tetragonal Zn2SnS4 (I-4, #82), (110)-oriented surface by r2SCAN -> surface energy 0.7 J/m2